clean Si(111)-2×2 with adatoms, band of the umbrella of SnH3 bonded to Si (one mode per cell) at the reacting site after the step SnH4(g) → SnH3* + H* (at an adatom and the nearest rest atom (bare Si and bare Si)), 1.5 nm² cell
functional: DFT (PBEsol)
remark: the product may have lower forms
harmonic vibrational frequency: 618 cm^-1

amorphous SiO2 with 4.1 OH per nm², band of the antisymmetric C-H stretch of CH3 bonded to N (the highest in wavenumber of 3 such; one mode per cell) at the reacting site after the step O-H* + O-Hf(C5H5)(NMe2)2* → (O)2Hf(C5H5)(NMe2)* + HNMe2 (earlier: HfCp(NMe2)3 binds at O-H and loses NMe2 as HNMe2), 1.5 nm² cell
functional: r2SCAN+rVV10
remark: such values missed their lab check in r2SCAN+rVV10; one small patch, and a learned potential made the glass; the product may have lower forms
harmonic vibrational frequency: 3107 cm^-1
anharmonic wavenumber estimated from a Morse potential: 2980 cm^-1
harmonic band position after H → D exchange: 2299 cm^-1

(0001) surface of β-Si<sub>3</sub>N<sub>4</sub> bearing 6.0 NH<sub>2</sub> and 6.0 NH per square nanometer, band of the rock of NH2 bonded to Si (the 3rd highest in wavenumber of 3 such; one mode per cell) at the reacting site after the step N-H* + Hf(NMe2)4 → N-Hf(NMe2)3* + HNMe2, cell covering 1.5 square nanometres
functional: rev-vdW-DF2
remark: such values missed their lab check in r2SCAN+rVV10; the product may have lower forms; less sure, as it couples to atoms that were held
harmonic vibrational frequency: 792 cm^-1